When Hf4IrAu (P4/mmm) (+1% uniaxial strain along [001]) is calculated with r²SCAN (remark: without LO-TO splitting), the highest zone-center phonon is 177 cm⁻¹. When CaZnGa2Al (I-4m2) is calculated with GGA-PBEsol (remark: without LO-TO splitting), the highest zone-center phonon is 277 cm⁻¹.